1. Fe4Ni15Ge [P4/mmm]: DFT-r2SCAN first-neighbor distance r(Ni–Ni) 2.47 angstrom, NN Fe–Ni separation 2.48 angstrom, NN Ni–Ge separation 2.49 angstrom
2. AuSb2Se [Pmmm]: DFT-r2SCAN NN Au–Sb separation 2.86 angstrom, NN Sb–Se separation 2.86 angstrom
3. Au4 Ca4 Sr3 [No. 71]: DFT-r2SCAN NN Ca–Au separation 3.05 angstrom, NN Sr–Au separation 3.34 angstrom
4. Ga1 Pt3 Ti1 [No. 15]: DFT-r2SCAN NN Pt–Ga separation 2.62 angstrom, NN Ti–Pt separation 2.63 angstrom
5. NbRuPd2 [Pmma]: DFT-r2SCAN NN Nb–Pd separation 2.70 angstrom, NN Nb–Ru separation 2.72 angstrom
6. Cu2 La2 Pd5 [No. 123]: DFT-r2SCAN first-neighbor distance r(Cu–Cu) 2.28 angstrom, NN Pd–Cu separation 2.52 angstrom, NN La–Pd separation 2.96 angstrom, first-neighbor distance r(Pd–Pd) 2.96 angstrom, NN La–Cu separation 3.20 angstrom
7. MgCu4Al8 [I4/mmm]: DFT-r2SCAN first-neighbor distance r(Cu–Cu) 2.52 angstrom, NN Cu–Al separation 2.53 angstrom, NN Mg–Al separation 3.03 angstrom
8. Pt5TlP [P4/mmm]: DFT-r2SCAN NN Pt–P separation 2.43 angstrom, NN Pt–Tl separation 2.81 angstrom
9. Li1 Mg1 Tl1 [No. 194]: DFT-r2SCAN NN Li–Tl separation 2.79 angstrom, first-neighbor distance r(Mg–Mg) 3.05 angstrom
10. CoNb2O6 [C2/m]: r²SCAN+U NN Nb–O separation 1.83 angstrom, NN Co–O separation 2.04 angstrom
11. Ag1 Cl4 Cs1 K2 [No. 63]: r²SCAN+rVV10 NN Ag–Cl separation 2.56 angstrom, NN K–Cl separation 3.04 angstrom, NN Cs–Cl separation 3.47 angstrom
12. RbCd2Cl5 [Cmcm]: r²SCAN+rVV10 NN Cd–Cl separation 2.56 angstrom, NN Rb–Cl separation 3.25 angstrom